{"compound": "monoclinic HfO₂", "system": "missing hafnium atom, charge +1, spin 1/2, about C1 symmetry, nucleus: Hf with 7 O at 2.02 to 2.24 Å, 4.22 Å from the atom with the most spin", "method": "r²SCAN on HSE06 geometries", "remark": "a lower, rearranged state exists; the state is in doubt; the isotropic part lacks core polarization", "isotropic hyperfine coupling constant of ¹⁷⁷Hf [MHz]": 30.5, "¹⁷⁷Hf anisotropic hyperfine parameter b (A∥ = a + 2b) [MHz]": 5.11}